{"compound": "TaC", "space_group": "Fm-3m", "system": "dissolved Pt, rich limits set by the pure elements or spontaneous vacancies, ignoring other compounds", "method": "r²SCAN", "remark": "this method missed its lab check", "equilibrium activation energy of diffusion by C vacancies, from its most stable site (Ta-rich) [eV]": 3.30, "equilibrium activation energy of diffusion by C vacancies, from its most stable site (C-rich) [eV]": 4.15}
{"compound": "titanium monocarbide", "space_group": "#225", "system": "dissolved Pt, rich limits from the elemental reference phases or the onset of spontaneous vacancy formation, neglecting secondary compound phases", "method": "r²SCAN", "remark": "this method missed its lab check", "equilibrium activation energy of diffusion by C vacancies, from its most stable site (Ti-rich) [eV]": 3.07, "equilibrium activation energy of diffusion by C vacancies, from its most stable site (C-rich) [eV]": 5.47}